Calculated properties

Crystal & System & Method & Remark & Electric quadrupole interaction constant C_Q(⁶⁷Zn) [MHz] & Asymmetry parameter of the nuclear quadrupole interaction \\
\hline
InGaZnO4 in a low-density amorphous state at 4.75 g/cm³ & Zn atom (bonded to 4 O at 1.89 to 2.48 Å), defect-free, quenched sample 6 & DFT-r2SCAN & such values missed their lab check; a learned potential made the glass & 41.9 & 0.34 \\